Simulation summary

When Y4N3 (Pm-3m) is calculated with r²SCAN, the volume is 17 Å³/atom. We ran r²SCAN on Ba$_5$Mn$_6$C$_2$P$_6$ (Pm) and found that its D$_{calc}$ is 4.63 g/cc, its E$_{compound}$ − E$_{competing}$ phases is 63 meV atom⁻¹, its crystal binding energy relative to isolated atoms is 4.26 eV atom⁻¹ and its Fermi-level density of states is 0.16 per eV per atom. When Os$_6$GaB$_3$ (P6$_3$/mmc) is calculated with r²SCAN, the formation energy from the elements is -0.1 eV atom⁻¹. We ran PBE on AlB2-type hafnium diboride and found that its formation energy from the elements is -1.0 eV atom⁻¹. Measurements on HfB2 (P6/mmm) find a formation enthalpy of -334.7 kJ/mol (hexagonal, 298 K). When NaInSe$_2$ (P6$_3$/mmc) is calculated with HSE06, the calculated band gap is 1.8 eV. We ran r²SCAN on DyCu2Si2 (I4/mmm, No. 139) (remark: 4f moments left out) and found that its total magnetic moment per atom is 0.0 μ_B/atom. We ran HSE06 on orthorhombic lanthanum yttrium oxide (Pnma) and found that its volume is 15 Å³/atom. We ran r²SCAN on Ti$_2$MnRh$_5$B$_2$ (P4/mbm) and found that its volume is 13 Å³/atom. When K$_2$PtP$_2$ (Cmcm) is calculated with DD-r2SCANH with spin-orbit coupling, the DD-r2SCANH minimum direct gap minus fundamental gap is 0.09 eV. We ran r²SCAN on T′-phase Eu$_2$CuO$_4$ and found that its D$_{calc}$ is 7.95 g/cc, its E$_{compound}$ − E$_{competing}$ phases is -20 meV atom⁻¹ and its crystal binding energy relative to isolated atoms is 5.28 eV atom⁻¹. We ran r²SCAN on SrZn(CO$_3$)$_2$ (I-42d) and found that its volume is 12 Å³/atom. We ran r²SCAN on Ti$_2$SbTe (P-3m1) and found that its total magnetic moment per atom is 0.0 μ_B/atom. We ran HSE06 on silver carbonate (P2$_1$/m) and found that its calculated direct band gap is 2.66 eV. We ran G0W0@HSE06 on FeVO$_3$ (R-3) (start: HSE06) and found that its G0W0 quasiparticle band gap with an HSE06 starting point is 1.67 eV, its smallest direct QP gap between same-spin bands from one-shot GW on HSE06 is 1.85 eV, its spin splitting of the conduction band edge (HSE06+G0W0) is 1.79 eV and its valence band edge spin splitting (HSE06+G0W0) is 2.06 eV. When PtRuP$_2$S$_2$ (P2$_1$) is calculated with PBE, the volume is 16 Å³/atom. We ran HSE06 on double perovskite LiLa$_2$TaO$_6$ and found that its volume is 13 Å³/atom.